Task: estimate the DD-r²SCANH with spin-orbit coupling result for rhombohedral F4 La2 Se1 (R-3m).
Answer: excess of the least direct gap over the band gap by DD-r2SCANH 0.00 eV

Task: estimate the anisotropic Eliashberg theory in PBEsol result for NaCl-type PaP.
Answer: superconducting temperature by anisotropic Eliashberg theory 0.0 K

Task: estimate the BEEF-vdW result for tetragonal Be3 Ir3 Os1 Pt1 (P4mm).
Answer: formation energy -0.46 eV/atom

Q: What does DD-r²SCANH with spin-orbit coupling give for scheelite-type CaZnF4?
A: The excess of the least direct gap over the band gap by DD-r2SCANH is 0.00 eV.

Q: What does DFT (r2SCAN) give for orthorhombic Li1 N3 Ti2 (Immm) (remark: without LO-TO splitting)?
A: The highest zone-center phonon is 691 cm-1.

Task: estimate the DFT (r2SCAN) result for tetragonal Tc4 W1 (I4/m).
Answer: density 13.05 g/cm³, energy above competing phases 118 meV/atom, cohesive energy 6.48 eV/atom and states at Fermi level 0.92 per eV per atom

Q: What does r²SCAN+rVV10 give for Li7F (P-3m1)?
A: The formation energy is -0.76 eV/atom.

Task: estimate the r²SCAN+rVV10 result for tetragonal Cu1 In1 Sn1 Te4 (I-4).
Answer: density 5.92 g/cm³, energy above competing phases 10 meV/atom and cohesive energy 3.16 eV/atom

Task: estimate the r²SCAN+rVV10 result for monoclinic Be2 Cl6 Mg1 (C2/m).
Answer: static dielectric constant 5.4

Task: estimate the DFT (r2SCAN) result for Cs3Sc2Cl9 (R-3c).
Answer: electronic permittivity 2.95

Q: What does DFT (r2SCAN) give for tetragonal Bi4 Hg3 Pb1 Rb2 (P4mm)?
A: The magnetic moment is 0.00 μB/atom.

Q: What does DFT (r2SCAN) give for orthorhombic Ba1 O6 Sr1 Th2 (Pmc2_1)?
A: The density is 7.40 g/cm³, the energy above competing phases is 50 meV/atom and the cohesive energy is 6.90 eV/atom.